First-principles data

Calculations on a defect pair of a substitutional platinum impurity and hydrogen at an interstitial site in diamond cubic Si in No. 227 (charge +1, Cs symmetry, local vibrational mode: the highest of 2, mainly a stretch of Pt-H) with RPBE at r²SCAN's lattice (remark: the structure may be metastable in r2SCAN; may depend on the cell's size and k-points) yield a harmonic wavenumber of 1697 1/cm.